First-principles data

| Compound | Case | Theory | Remark | Result |
|---|---|---|---|---|
| organosilicate glass (SiCOH) with CH2 as a quarter of its bridges (modelled as Si32C16O48H32) | reaction Si-C + HCl → Si-Cl + H-C of one molecule with one Si-C bond, lowest found in a search over such bonds | r2SCAN+rVV10 | this method missed its lab check on reaction energies; the glass is a bond-switching model | reaction energy (from the free gas and the empty glass, negative if favourable) -1.08 eV |
| Si0.5Ge0.5(100)-(2×1), with one Cl on each dimer atom | reaction SiH4 → SiH3* + H* (opening one of the surface's Si-Ge bonds), 1.22 nm² cell | r2SCAN+rVV10 | not checked against measurements; one random arrangement of the alloy | reaction energy (from the separated reactants to the adsorbed products) 0.34 eV |
| non-crystalline In-Ga oxide of metal composition In:Ga = 3:1 | Ga atom (with a share of the trapped electrons; neighbours O at 1.85, 1.93 and 1.94 Å; nearest metal In at 2.71 Å; 1.51 Å from the defect) at an O vacancy (charge 0; the missing O was bonded to 1 In and 2 Ga; nearest metals Ga at 1.5 Å, In at 1.9 Å, Ga at 2.4 Å, Ga at 2.7 Å and Ga at 3.5 Å) | r2SCAN ΔSCF | not checked against measurements; a learned potential made the glass | core-level Ga 2p binding-energy shift (relative to its element's mean in the defect-free film) -0.64 eV |
| reaction ring-C6* → chain-C6* on Al/Rh-terminated RhAl(110) | chain-C6: a chain of bare carbon atoms, ring-C6: a ring of bare carbon atoms | r2SCAN+rVV10//rev-vdW-DF2 | not checked against measurements | reaction energy (each species adsorbed separately) -1.64 eV |